interstitial H near the interface of SiO2 on Si(001) (model 3), 1.3 Å into the amorphous SiO2 from interface 1, bonded to 1 Si at charge +1, bonded to 1 Si at charge -1
functional: HSE06
remark: one site in one model; one charge is only metastable; its rebonding leaves an atom further out short of a bond; the H stays a proton, with its electrons on the stack's own atoms; this method missed its lab check
(0/-1) charge transition level above the VBM of amorphous SiO2: 4.64 eV
trap level (0/-1) below E_C of a-SiO2: 2.83 eV